Q: What does PBEsol give for tetragonal SnCd3Se4 (100) in I-42m (12.5 Å thick film)?
A: The electron affinity χ is 4.72 eV.

Q: What does PBEsol give for tetragonal ordered PbSe0.8Te0.2 (100) in I4/mmm (8.7 Å thick film)?
A: The electron affinity χ is 3.93 eV.